Simulation summary

GeNi3Si(11-20) surface [#187], thickness t = 11.4 Å
functional: r²SCAN
workfunction: 4.94 eV

W2Au10ZnPd3 [Amm2]
functional: r²SCAN
N(E) within ~0.4 eV of EF: 0.625 states/eV per atom
E_mix (ref. WAu5Pd2 and WAu5Zn2, both Fmmm): -8.570 meV atom⁻¹